Simulation summary

## amorphous SiO2 with 4.1 OH per nm², reaction O-H* + (O)2Zr(C5H5)(NMe2)* → (O)3Zr(C5H5)* + HNMe2 (later ligand exchange; following O-H* + ZrCp(NMe2)3 → O-Zr(C5H5)(NMe2)2* + HNMe2 and then O-H* + O-Zr(C5H5)(NMe2)2* → (O)2Zr(C5H5)(NMe2)* + HNMe2; the grafted Zr is bonded to two O of the surface), 1.45 nm² cell
r2SCAN+rVV10 results
remark: may be largely strain; one patch of a glass that a learned potential made
r(Zr-O), bond formed, in the product geometry: 2.01 Å